Computed values

- Sc4Rh2Au (No. 166): r2SCAN heat of formation -0.8 eV/atom
- Hf6CuIn2 (P-62m): r2SCAN heat of formation -0.2 eV/atom